compound, symmetry, case, theory, remark, result
YBiI6, R3, "sheet, 1 layer", PET-OMat-S (machine-learned potential), doubtful: it includes the strain energy of another functional's geometry, E_form -1.10 eV atom⁻¹
Cu2NbTi, P2/m, "(100) face, 14.4 Å film", PBEsol, -, work function Φ 3.91 eV
4H-Ag, P63/mmc, -, PBE, -, average DOS within approximately ±0.2 eV of the Fermi level 0.278 states/eV per atom; average Fermi velocity 13.64 10⁵ m/s
Pb2ScTaO6, Amm2, "Al substituting for Pb, 1 in 6", PBE0, doubtful, computed largest energy gap near the Fermi level 2.460 eV